Calculated properties

bare TiN(100), (ethylcyclopentadienyl)(pyrrolyl)ruthenium adsorbed on a full inhibitor layer of aniline (bound by aniline → C6H6N* + ½ H2; 4.5 per nm²), 1.78 nm² cell by transition-state theory on optB88-vdW//r2SCAN+rVV10 (remark: not checked against measurements; its electronic state is in doubt; with estimated vibrations) → log10 k<sub>des</sub> (k<sub>des</sub> in s⁻¹) for desorption of the intact molecule at 150 °C 10.2, log10 k<sub>des</sub> (k<sub>des</sub> in s⁻¹) for desorption of the intact molecule at 250 °C 11.7, log10 k<sub>des</sub> (k<sub>des</sub> in s⁻¹) for desorption of the intact molecule at 350 °C 12.7